tetragonal SnZn2S4 (No. 82); derived from HSE06, and from the study of doping limits (r2SCAN, against HSE06's band edges); energy span from the hole-doping limit to the electron-doping limit 1.66 eV
Cu2MgAl3PS5 (P-4); derived from HSE06, and from the study of doping limits (r2SCAN, against HSE06's band edges); energy span from the hole-doping limit to the electron-doping limit 0.54 eV
wurtsalt ZrZnN2 (No. 156); derived from HSE06, and from the study of doping limits (r2SCAN, against HSE06's band edges); energy span from the hole-doping limit to the electron-doping limit 1.05 eV
triclinic NaSiSe2 (No. 2); derived from HSE06, and from the study of doping limits (r2SCAN+rVV10, against HSE06's band edges); energy span from the hole-doping limit to the electron-doping limit 1.69 eV